First-principles data

| Formula | System | Functional | Remark | Arrhenius activation energy at 250 °C, relative to the adsorbed state [eV] | log k (base 10, k in s⁻¹) for the surface reaction from the adsorbed state at 250 °C | Base-10 logarithm of the reverse rate coefficient in s⁻¹ at 250 °C | log10 of the reactive uptake coefficient at 250 °C |
|---|---|---|---|---|---|---|---|
| amorphous HfO₂ with 6.7×10¹⁴ OH/cm² | reaction C6H5S* + H2O → PhSH + OH* at a full inhibitor layer of benzenethiol (bound by PhSH + OH* → C6H5S* + H2O; 4.2 per nm²), cell footprint 1.19 nm², gas pressure set to 10 Pa | transition-state theory on HSE06-D3(BJ)//r2SCAN+rVV10 | r2SCAN+rVV10 missed its lab check on layers' densities and losses; a higher saddle may lie on the way; an unconfirmed saddle; one patch of a glass that a learned potential made; the top comes before the co-reactant splits; with estimated vibrations | 1.35 | 2.3 | 5.2 | -5.7 |